| Crystal | Space group | Method | Specific isochoric heat capacity cv at T = 298 K [J/(g K)] |
|---|---|---|---|
| triclinic Bi1 Ca1 O6 Sr1 Y1 | P-1 | r2SCAN meta-GGA | 0.395 |
| hexagonal Fe1 Ga1 S7 Tb3 | P63 | r2SCAN meta-GGA | 0.332 |
| orthorhombic Mo1 O5 U1 | Pcca | r²SCAN+U | 0.330 |
| cubic O2 Si1 | I-43m | r2SCAN meta-GGA | 0.734 |
| tetragonal Co5 Sb5 V4 | I-4 | r2SCAN meta-GGA | 0.287 |
| monoclinic O6 Sc1 V2 | Cm | r²SCAN+U | 0.675 |
| NiV3O8 | P1 | r²SCAN+U | 0.643 |
| cubic F2 Pd1 | Pa-3 | r2SCAN meta-GGA | 0.454 |
| tetragonal Be1 Cu2 Ge1 S4 | I-42m | r2SCAN meta-GGA | 0.511 |
| rhombohedral Al1 Sb1 Te1 Zn1 | R3m | r²SCAN+rVV10 | 0.273 |
| trigonal Al12 Ca1 O27 Si4 | P-3 | r2SCAN meta-GGA | 0.751 |
| Al4C2SeS | I-4 | r2SCAN meta-GGA | 0.611 |
| cubic Ga1 Ir1 Mg1 Ti1 | F-43m | r2SCAN meta-GGA | 0.271 |
| defect chalcopyrite ZnIn2Te4 | - | r²SCAN+rVV10 | 0.210 |
| beta-Mg3As2 | P-3m1 | r2SCAN meta-GGA | 0.518 |
| Sr2FeO3Cl | P4/nmm | r²SCAN+U | 0.476 |
| trigonal ordered In0.25Ga0.75N | P3m1 | r2SCAN meta-GGA | 0.382 |
| triclinic F5 S1 V1 Zn1 | P-1 | r²SCAN+U | 0.687 |
| beta-Li5AlO4 | - | r2SCAN meta-GGA | 1.36 |
| orthorhombic Ca1 Cl2 O4 | Ccce | r²SCAN+rVV10 | 0.780 |
| ZnGeO3 | C2/c | r2SCAN meta-GGA | 0.500 |
| triclinic B1 O8 P2 Rb1 Zn1 | P-1 | r2SCAN meta-GGA | 0.573 |
| calcite-type InBO3 | R-3c | r2SCAN meta-GGA | 0.455 |
| Li10B14O25Cl2 | F23 | r2SCAN meta-GGA | 1.02 |